pristine monoclinic WO₃(001) slab after adding 1.8 HBr per nm² as adsorbate, removal of one surface atom as H2O(g), 1.08 nm² cell by rev-vdW-DF2//r2SCAN+rVV10 (remark: not checked against measurements; an upper bound) => E_rem, lowest value among the sites found, any ligands sourced from the surface 1.23 eV
amorphous Ga-Zn-O with Ga:Zn = 1:2, Ga atom (bonded to 4 O; 2.87 Å from the defect) at an O vacancy (charge 0; the missing O was bonded to 2 Ga and 1 Zn; nearest metals Zn at 1.5 Å, Ga at 1.9 Å, Ga at 2.4 Å, Ga at 2.9 Å and Zn at 3.2 Å) by HSE06 on r2SCAN geometries (remark: such values missed their lab check; a learned potential made the glass; includes a lasting rearrangement of the glass) => NQCC C_Q for Ga-71 9.5 MHz
AlSb in F4̄3m, in shear on (111) along [11-2], other stresses relaxed by RPBE => τ_true(γ = 21%) 3.45 GPa, τ_true(γ = 24.5%) 3.69 GPa, τ_true(γ = 28%) 3.78 GPa, τ_true(γ = 31.5%) 3.80 GPa, τ_true(γ = 35%) 3.72 GPa, τ_true(γ = 38.5%) 3.61 GPa
Mo in Im3̄m, B_i-F_Mo defect pair (F off-center), 108-site supercell by PBEsol on rescaled r2SCAN geometries (remark: not checked against measurements; may include binding to the vacancy beside F; the interaction reaches far, so further shells and periodic images may matter; only an order of magnitude, with no vibrational entropy) => log10 of the equilibrium association constant K = [XY]/([X][Y]) in dilute solution at 100 °C (pair and free-solute concentrations per host atom) 26.8, log10 of the equilibrium association constant K = [XY]/([X][Y]) in dilute solution at 400 °C (pair and free-solute concentrations per host atom) 14.8
conversion of one Pt(CH₃)₂(CO)₂(g) with 2 NH₃(g) to Pt(s), releasing 2 HCN(g), 2 CO(g) and 5 H₂(g) by CCSD(T) with measured sublimation enthalpies => ΔH(298 K) of reaction 3.81 eV
amorphous SiO₂ bearing 2.1 trimethylsiloxy (OSiMe3) groups and 2.1 OH per nm², intact adsorbed MoF6, coverage 0.69 per nm² by r2SCAN on r2SCAN+rVV10 geometries (remark: one small patch, and a learned potential made the glass; the surface is metastable, as it has a lower form; at best metastable, as a reacted form is lower) => change in the vacuum energy level from the adsorbate-free to the adsorbate-covered surface -0.12 eV
clean Cu(100), N atom (bonded to 2 C and Si, and to Cu of the surface; one of 2 alike) of intact adsorbed SiMe2(NMe2)2, coverage 0.99 per nm² by r2SCAN ΔSCF on r2SCAN+rVV10 geometries (remark: its lab check passed, but had no case like this; the hole is probably overscreened in this small cell) => EB(N 1s) (EF = 0, calibrated to one experimental line) 399.67 eV
O dangling bond (backed by one Si) with added F near the interface of SiO2 on the polar faces of 4H-SiC, 3.3 Å into the amorphous SiO2 from interface 1, the Si face, (0001), of 4H-SiC against SiO2 by TASK (remark: one site in one model; a metastable level in HSE06; a lower structure may be missing; the passivant doesn't stay bonded at the defect; the defect moves or rebonds away from this site; a nearby site is lower; a lower state of another sort isn't counted; its depth differs with its charge; the same calculation in HSE06 missed its lab check) => trap energy ET − EV for the +1/0 transition, with EV of 4H-SiC 0.80 eV, trap energy ET − EV for the 0/-1 transition, with EV of 4H-SiC 0.63 eV
Zn-doped γ-InSe (space group R3m), 6.25% Zn on the In sublattice, 1.1×10²¹ cm⁻³, bulk layered crystal, periodic array of neutral dopants, site beside 3 Se and 1 In (in its layer's lower half, along z), at the undoped r2SCAN+rVV10 lattice, site symmetry 3m, no spin-orbit coupling by TASK on r2SCAN+rVV10 geometries (remark: not checked against measurements; another form is close in energy, and other methods may prefer it) => Bloch spectral weight of the unfolded band at the Fermi level EF 63 %, projection of the band onto Zn atoms at the Fermi surface 6.1 %, pre-doping band weight on the replaced atom at EF 1.8 %
near-interfacial V_O defect with one F atom added, a-ZrO₂ on a-Al₂O₃, 0.1 Å into the amorphous Al2O3 from interface 1 by TASK (remark: one site in one model; one charge is only metastable; the glass itself may hold the carrier; the defect moves or rebonds away from this site; includes a wider rearrangement of the stack; involves a charge at which the stack's own anions bond to each other; the same calculation in HSE06 missed its lab check) => ε(+3/+1) − E_VBM, a-ZrO₂ -0.23 eV
reaction Rh(hfac)(CO)2* → Rh(CO)2* + hfac* on Rh(111) precovered with 7.6 O per nm², 1.57 nm² cell, hfac: hexafluoroacetylacetonate by rev-vdW-DF2 (remark: the layer has a lower arrangement that the search missed; the barrier may be too high, as the path starts above the reactants' lowest state; the layer rearranges into a higher form than its reference, and a lower one may exist; the search may have missed a lower arrangement of the layer) => Rh-O separation at the saddle point for the dissociating bond 2.32 Å, transition-state imaginary-mode wavenumber with immobile slab atoms, sign dropped 29 cm-1, q_ads(TS), net Bader charge -0.62 e, ΔE_ZPE‡ for the forward reaction -0.07 eV
diamond-cubic Ge in Fd-3m, interstitial F next to interstitial O, at the measured lattice, charge +1, Cs symmetry, local vibrational mode: the 4th highest of 4 by r2SCAN meta-GGA => harmonic vibrational frequency 315 cm-1
Ir₃Li in Imm2 by RPBE + Boltzmann transport (remark: the same calculation in r2SCAN missed its lab check) => electron mean free path λ along a at 295 K, from the ρλ product and the phonon-limited resistivity 5.41 nm, λb at 295 K, electron mean free path from (ρλ)_b/ρph,b 4.21 nm, phonon-limited electron mean free path at 295 K along the c axis, calculated as ρλ divided by the phonon-limited resistivity 4.56 nm, current-weighted electron MFP along a at 295 K 6.25 nm, current-weighted electron mean free path along the b axis at 295 K 4.95 nm, current-weighted electron MFP along c at 295 K 5.04 nm
bixbyite In2O3 in Ia-3, Ga on In's site next to Zr on In's site, charge +1, on the In site with 6 O at 2.18 Å and the In site with 6 O at 2.13 to 2.23 Å, atom: Ga with 6 O at 2.02 to 2.11 Å, part of the defect by r2SCAN ΔSCF (remark: such values missed their lab check, which had only other elements) => ΔEB(Ga 2p) relative to Ga_In (q = 0) 0.33 eV, initial-state Ga 2p binding-energy shift with respect to the Ga_In defect with charge 0 0.32 eV, final-state component of the Ga 2p CLS (vs. Ga_In with q = 0) 0.01 eV
protolysis transition state (NbBr₅ + (CH₃)₃CNH₂ → Nb((CH₃)₃CNH)Br₄ + HBr, gas phase), singlet path by ωB97X-D3(BJ) => abs(ν_imag) 485 cm-1, total Hirshfeld charge of the reactant 1 fragment -0.02 e
t-phase HfO₂ (space group P42/nmc) with 6.25 cation% Y and 3.12 cation% Mo, stress-free, one quasi-random Hf29Y2MoO64 cell by DFT (PBEsol) (remark: the same calculation in r2SCAN+rVV10 missed its lab check; the tetragonal cell is distorted, and is tetragonal only on average; the cell is held, and may deform if free; functionals disagree widely) => mean static dielectric constant at fixed strain 32.7, lowest principal static κ at fixed strain 25.9, intermediate principal clamped static permittivity ε^S 33.6, maximum principal value of the clamped static dielectric tensor (constant strain) 38.6
β-Si3N4(10-10) with 4.5 NH2 and 4.5 NH per nm², etch step (*N)SiF3 + HF(g) → *NH + SiF4(g) (HF breaking the last Si-N back bond, with a neighbouring group of the surface as the proton's relay; once the site has reacted with 2 HF; the site also has a dative bond to *NH2), 1.32 nm² cell by rev-vdW-DF2//r2SCAN+rVV10 (remark: r2SCAN+rVV10 missed its lab check on barriers) => barrier height ΔE‡ above the adsorbed pre-reaction complex 1.45 eV, transition-state energy minus the sum of the isolated reactant energies 0.65 eV, backward barrier from the surface-bound products 1.37 eV, overall activation energy (maximum energy rise from any state to any later state, desorption included) 1.45 eV
amorphous In-Zn-O with In:Zn = 5:1, O atom (bonded to 4 In; 3.06 Å from the defect) at an O vacancy holding two H (charge 0; as two H on metals; the missing O was bonded to 3 In; nearest metals In at 1.8 Å, In at 2.2 Å, In at 2.3 Å, In at 3.1 Å and In at 3.3 Å) by HSE06 on r2SCAN geometries (remark: such values missed their lab check; a learned potential made the glass; includes a lasting rearrangement of the glass) => ¹⁷O quadrupole coupling C_Q (eQV_zz/h) -2.77 MHz
TS1 structure on the aqueous-phase pathway for Si–Ge scission of Si(GeH₃)(OH)₂-GeH₃ (a molecular model of SiGe) by the OH⁻ anion, 1 further explicit water, etchant at 1 mol/L, associative path; at this point: Si-O forms and 2 H transfers by B3LYP-D4/C-PCM => interatomic distance r(Si-Ge) for the bond to the departing group 2.392 Å, magnitude of the unstable-mode frequency 103 cm-1, forming Si–O bond distance 2.563 Å, angle between the incoming and leaving groups at the reaction center 78 deg
amorphous Si₂N₂O terminated with 1.7 NH₂, 3.4 OH and 3.4 NH groups per nm², etch step (*O)Si(OH)3 + H2O(g) → *OH + Si(OH)4(g) (H2O breaking the last Si-O back bond, with a neighbouring group of the surface as the proton's relay; once the site has reacted with 2 H2O), at the Si that starts bonded to O at 1.62, O at 1.63, O at 1.63 and O at 1.68 Å, whose 1.68 Å bond breaks, 1.18 nm² cell by r2SCAN+rVV10 (remark: one patch of a glass that a learned potential made; one site of one small amorphous model; the saddle covers only a later part of the step; the surface is metastable, as it has a lower form) => calculated thin-slab band gap including surface states at the transition state 4.13 eV
zinc-blende ZnS in F-43m, interstitial H, net spin 0 μB at charge +1 and 1 μB at charge 0 by HSE06 hybrid DFT (remark: a lower electronic state was found; one charge is never the lowest (negative U); such values missed their lab check) => lattice relaxation energy in charge state +1, starting from the relaxed structure of charge state 0 3.12 eV
amorphous Ga-Zn-O with Ga:Zn = 1:1, H atom (of a hydroxyl; nearest O at 0.973 and 1.85 Å; its O has Ga at 1.90 Å (which has 5 O), Zn at 2.02 Å (4 O)) at interstitial H (charge +1; as a hydroxyl; nearest metals Ga at 2.4 Å, Ga at 2.4 Å, Zn at 2.5 Å, Zn at 2.6 Å and Zn at 2.9 Å) by r2SCAN meta-GGA (remark: such values missed their lab check, which had only other elements; a learned potential made the glass) => quadrupolar coupling C_Q(²H) 0.265 MHz, asymmetry parameter η of the electric field gradient tensor 0.08
free-standing (111) slab of monoclinic (P21/c) ZrO₂ with 6 cation layers, bare, doped with 1 Ti for Zr per 49 Å² cell, dopants in the second cation layer by r2SCAN+rVV10 (remark: not checked against measurements; the k-mesh can miss a band edge) => ionisation potential of the dopant-side surface 7.11 eV, E_vac − E_VBM at the far surface 6.98 eV, electron affinity of the surface near the dopants 3.68 eV, E_vac − E_CBM at the far surface 3.55 eV, calculated band gap (counting any surface states) 3.43 eV
monoclinic ZrO₂ in P2₁/c, Cl-vacancy pair (Cl_O–V_Zr), charge -1, on the O site with 3 Zr at 2.05 to 2.16 Å by r2SCAN meta-GGA (remark: such values missed their lab check) => defect-induced change in the 1s binding energy of one oxygen atom 2.0 Å from the center of the defect (initial-state model, relative to the perfect crystal) 2.00 eV, initial-state O 1s BE shift vs. pristine bulk (one atom at 2.6 Å from the defect center, lower-valued of 2 distinct environments there) -0.82 eV, O 1s BE shift vs. defect-free bulk in the initial-state approximation (single atom 2.6 Å from the defect centre, higher-valued of 2 environments at this distance) -0.67 eV, defect-induced change in the 1s binding energy of one oxygen atom 2.8 Å from the center of the defect (initial-state model, relative to the perfect crystal) -0.73 eV, defect-induced change in the 1s binding energy of one oxygen atom 3.1 Å from the center of the defect (initial-state model, relative to the perfect crystal) -0.07 eV, O 1s BE(defective) − BE(pristine), initial state only, single atom, 4th highest value of 4 kinds of site at 3.2 Å from the defect centre -0.68 eV
c-BAs, As-Si pair (As_B–Si_B), charge -1 by r2SCAN meta-GGA (remark: such values missed their lab check, which had only other elements; one k-point can split like atoms by about 0.3 eV) => defect-induced change in the 1s binding energy of one boron atom 5.3 Å from the center of the defect (initial-state model, relative to the perfect crystal) -0.44 eV
freestanding Hf₀.₅Zr₀.₅O₂ membrane with (010) faces and 6 cation layers, derived from the polar oIII polymorph (Pca2_1), polar axis c, Hf and Zr in alternate planes, with 2 HF taken up on each face per 27 Å² cell by r2SCAN+rVV10 (remark: not checked against measurements; the bare film is only metastable) => adsorption energy per HF relative to the bare film (negative if favorable) -2.540 eV
amorphous MgSiO₃ network, reaction Si-O + HCl → Si-Cl + H-O of one molecule with one Si-O bond, at one 1.57 Å bond picked for a low transition state, with the attacked Si bonded to 4 O, and the leaving O to 1 Si and 1 Mg at an angle of 117° to the bond by PBE0-D3(BJ) on r2SCAN+rVV10 geometries (remark: a learned potential made the glass; the molecule splits at another bond first; the attacked bond doesn't fully break) => calculated Γ-point band gap of the product supercell 6.34 eV
OH-covered monoclinic HfO₂(1̄11) (2.3 terminal OH nm⁻², 2.3 bridging OH nm⁻²), band of the rock of CH3 bonded to S (2 modes per cell) at the reacting site after the step OH* + MeSO3H → O3SMe* + H2O, 1.3 nm² cell by DFT (PBEsol) (remark: such values missed their lab check in r2SCAN+rVV10; the product may have lower forms) => mean harmonic wavenumber weighted by IR intensity 933 cm-1
alpha-Al₂O₃, C-Zr pair (C_Al–Zr_Al), charge +1, spin 1/2, about C3 symmetry, nucleus: C with 3 O at 1.39 Å, part of the defect and with the most spin by PBEsol on HSE06 geometries (remark: this charge is never the stable one) => carbon-13 contact hyperfine coupling 441 MHz, anisotropic ¹³C HFC A_aniso (A∥ = A_iso + 2A_aniso) 68.4 MHz, Voronoi spin population of the atom 0.618 electrons
hydroxylated rutile SnO2(110), with 4.7 terminal OH and 4.7 bridging OH per nm², ordered monolayer of the silanetriol C10H7F17O3Si (O-H* + R-Si(OH)3 → O-Si(OH)2R* + H2O, R = 1H,1H,2H,2H-perfluorodecyl), 3.11 molecules per nm², 2 per cell by rev-vdW-DF2 (remark: not checked against measurements; sensitive to the slab's thickness; the silanes aren't cross-linked) => energy of reaction per attached molecule starting from the unfunctionalised substrate and the gas (negative if downhill) -1.16 eV, reaction energy per unit area relative to the uncoated surface and gas-phase molecules (negative = favorable) -3.6 eV/nm²
alpha-Ga₂O₃, As substitutional on O, charge +5, As relaxed off the site, like an interstitial beside a vacancy by r2SCAN meta-GGA (remark: rough, as a distortion around the defect is nearly unstable) => radial force constant for the shortest As–O contact (counting O atoms neighbouring As or its unrelaxed site) 23.4 eV/Å², spring constant for stretching between arsenic and the 2nd closest oxygen atom adjacent to it or to its initial position 18.1 eV/Å², stretching constant k(As–O) for the 3rd nearest O among atoms neighboring As or its starting site 0.4 eV/Å², radial force constant for the shortest As–Ga contact (counting Ga atoms neighbouring As or its unrelaxed site) 5.2 eV/Å², spring constant for stretching between arsenic and the 2nd closest gallium atom adjacent to it or to its initial position 2.4 eV/Å², stretching constant k(As–Ga) for the 3rd nearest Ga among atoms neighboring As or its starting site 1.9 eV/Å²
the reaction MoO2Br2* + SiH3* → MoO2Br* + SiH3Br* on Si-terminated Mo5Si3(110) by RPBE//rev-vdW-DF2 (remark: this method puts whole depositions too far uphill) => energy change of the surface reaction, each species adsorbed on its own 0.05 eV